First-principles data

Mo(110) slab with a p(2×1) array of O adatoms in threefold-coordinated hollows (½ monolayer), surface Mo atom (bonded to H, O and 10 Mo; 1.2 Å below the adsorbate-free surface's top heavy atom) beside reacted BuSH (split into C4H9S (on Mo) and H (on Mo)), adsorbed at a surface density of 0.89 × 10¹⁴ per cm²
functional: r²SCAN+rVV10
remark: other products may be lower
d(Mo–H): 1.98 Å
d(Mo–O): 2.04 Å
length of the shortest molybdenum–molybdenum bond: 2.60 Å
largest bond length d(Mo–Mo): 3.21 Å